ωB97M-V//PBE0-D3(BJ) run on gas-phase reaction AlH2I → AlHI + H (remark: not checked against measurements) finished: ΔrH(298 K) = 349.2 kJ mol⁻¹